Computed values

Calculations on a neutral Y vacancy (V_Y) (14-fold site) in Y3Ru2Ni (space group P4/mmm, no. 123) (24-atom cell) with r²SCAN+rVV10 yield a density of states within about 0.4 eV of the Fermi level of 0.762 states/eV per atom.

Calculations on antiperovskite Cu4N with GGA-PBEsol yield a volume of 11.0 Å³/atom.

With SCAN+rVV10, we obtain for Fe substituting for W (Fe_W) (next to 4 V and 4 W) in NbVW2 (space group F-43m, no. 216) (12.5% Fe) a density of states within about 0.4 eV of the Fermi level of 0.675 states/eV per atom.

With HSE06 hybrid DFT, we obtain for a neutral Sn-on-Pd antisite (site 1 of 4) in Pd9AuSn2 (space group P4/mmm) (24-atom cell, from the pure elements) (remark: doubtful: it includes the strain energy of another functional's geometry) a formation energy of -2.00 eV.

Calculations on a two-dimensional crystal of WOF3 with r2SCAN meta-GGA yield a lattice constant a of 5.508 Å, a lattice constant b of 5.542 Å and a height between the outermost atoms of 3.640 Å.

With HSE06 hybrid DFT, we obtain for a neutral Cr interstitial (Cr_i) in α-chromium (32-atom cell) a density of states within about 0.4 eV of the Fermi level of 0.480 states/eV per atom.

With r2SCAN meta-GGA, we obtain for the (1 0 0) surface plane of Fe4Pt4Ni (space group I4/mmm, no. 139) (4.0 Å film) a work function of 4.52 eV.

With HSE06 hybrid DFT, we obtain for a (100) film of PdAgF4 (about 11 Å thick ({110} on the underlying tetragonal axes), with Cl for the outermost F) a density of states within about 0.2 eV of the Fermi level of 0.320 states/eV per atom.

Calculations on Cr substituting for Cu (Cr_Cu) in wurtzite-stannite MgCu2SiS4 (1 in 8) with optB88-vdW yield a net spin moment of the cell of 5 μB and a largest spin moment on one atom of 4.325 μB.

With HSEsol, we obtain for a (110)-cut slab of ScCuSe2 (about 11 Å thick (on the ordered crystal's own axes), with S for the outermost Se) a calculated smallest direct gap of 2.132 eV.

With HSE06 hybrid DFT, we obtain for I substituting for At (I_At) in GeBrAt (space group P3m1, no. 156) (1 in 9) (remark: doubtful: it includes the strain energy of another functional's geometry) a substitution energy of 0.23 eV.

Calculations on ZrTi2SnS8 (space group P3m1) with LC-ωPBE yield a calculated widest gap near the Fermi level of 5.540 eV and a calculated gap between filled and empty levels of 5.540 eV.

Calculations on Ge substituting for C (next to 3 Hf and 3 V) in Hf2VC3 (space group P-3m1) (1 in 12) with HSE06 hybrid DFT (remark: doubtful: it includes the strain energy of another functional's geometry) yield a substitution energy of 2.06 eV.

Calculations on Se substituting for O (Se_O) (4-fold site) in calcium titanate (space group Imma, no. 74) (1 in 24) with r2SCAN meta-GGA yield a lattice constant a of 5.519 Å, a lattice constant c of 5.515 Å and a mean distance from the doped site to its 2 nearest neighbours of 2.348 Å.

With GGA-PBEsol, we obtain for a (110)-cut slab of Ti3Sn (about 10 Å thick, with In for the outermost Sn) a work function of 4.34 eV.

With r²SCAN+SOC, we obtain for Sn substituting for Ge in TiVGe (space group P4/nmm) (1 in 8) a density of states within about 0.4 eV of the Fermi level of 0.592 states/eV per atom.